First-principles data

r²SCAN gives LaZn2 (Imma) a bulk elastic modulus of 51 GPa.
r²SCAN gives LiLa2Ge6 (Amm2) an Ep,mid/Ep,max of the three principal plasma energies of 0.90, an integrated solar absorptance A_sol of an optically flat surface of 38 %, a daylight transmittance at a film thickness of 10 nm of 34 %, a −ε1/ε2 at 633 nm of 0.32, a reflectance R at λ = 633 nm of 59 % and a difference in reflectivity between polarization directions at a wavelength of 633 nm of 31 points.
r2SCAN+rVV10 with the gap of HSE06, with independent particles predicts that cubic Ca3MgTe4 (No. 221) has a largest principal value of the long-wavelength refractive index n∞ of 2.61 and a WDD single-effective-oscillator energy Eo of 4.3 eV.
HSE06 gives cubic O4PbSr3 (No. 221) a valence-band Nv*K* at the HSE06 level of 0.9, a smallest principal hole effective mass (HSE06) of 0.15 m_0, a HSE06 hole effective mass along the heaviest direction of 0.15 m_0, an assured p-type complexity factor at the HSE06 level of 0.9 and an assured valence-band density of states effective mass at the HSE06 level of 0.14 m_0.